With HSE06, we obtain for a Sb-on-Al substitution in alpha-alumina [R-3c] (charge -3, spin 1/2, about C1 symmetry, nucleus: Sb with 3 O at 2.12 to 2.34 Å, part of the defect and with the most spin) (remark: this charge is never the stable one; the isotropic part lacks core polarization) an antimony-121 hyperfine interaction tensor eigenvalue of least magnitude of 511 MHz, an intermediate-magnitude principal value of the ¹²¹Sb hyperfine tensor of -855 MHz and a ¹²¹Sb A-tensor eigenvalue with the largest absolute value of -864 MHz.
With HSE06, we obtain for a Sb-on-Si substitution in low quartz (silica) (charge 0, spin 1/2, about C1 symmetry, nucleus: Sb with 4 O at 1.90 to 1.99 Å, part of the defect and with the most spin) (remark: the isotropic part lacks core polarization) an antimony-121 hyperfine interaction tensor eigenvalue of least magnitude of 9613 MHz, an intermediate-magnitude principal value of the ¹²¹Sb hyperfine tensor of 9715 MHz and a ¹²¹Sb A-tensor eigenvalue with the largest absolute value of 10087 MHz.